Computed values

## Mg<sub>6</sub>SeS<sub>5</sub> (space group C2/m, No. 12), (10-1) surface
r2SCAN meta-GGA results
specific surface energy: 0.47 J/m2

## MgAg<sub>2</sub> (space group Cmcm, No. 63), (010) surface
r2SCAN meta-GGA results
specific surface energy: 0.89 J/m2

## LiMgAg3 (space group P21/m), (11-3) surface
r2SCAN meta-GGA results
specific surface energy: 0.90 J/m2

## In<sub>3</sub>SnI<sub>5</sub> (space group P2<sub>1</sub>2<sub>1</sub>2<sub>1</sub>, No. 19), (021) surface
r2SCAN+rVV10 results
remark: perhaps lowered by a distortion
specific surface energy: 0.22 J/m2

## Zr<sub>5</sub>N<sub>2</sub> (space group C2/c, No. 15), (111) surface
r2SCAN meta-GGA results
specific surface energy: 2.07 J/m2

## Cd<sub>4</sub>ZnS<sub>5</sub> (space group Cmc2<sub>1</sub>, No. 36), (100) surface
r2SCAN meta-GGA results
specific surface energy: 0.44 J/m2

## Mg<sub>2</sub>Ni<sub>3</sub>O<sub>8</sub> (space group R-3m, No. 166), (0001) surface, NM calculation
r2SCAN+U results
specific surface energy: 1.16 J/m2

## Ho3ScO6 (space group R-3), (11-23) surface
r2SCAN meta-GGA results
specific surface energy: 1.47 J/m2

## HfZr<sub>2</sub> (space group P6/mmm, No. 191), (0001) surface
r2SCAN meta-GGA results
specific surface energy: 2.10 J/m2

## Mg<sub>2</sub>IrCu<sub>3</sub> (space group R-3m, No. 166), (20-25) surface
r2SCAN meta-GGA results
specific surface energy: 1.61 J/m2

## CsErCdTe<sub>3</sub> (space group Cmcm, No. 63), (130) surface
r2SCAN meta-GGA results
specific surface energy: 0.28 J/m2

## CaLaMgTaO<sub>6</sub> (space group Pc, No. 7), (010) surface
r2SCAN meta-GGA results
specific surface energy: 1.35 J/m2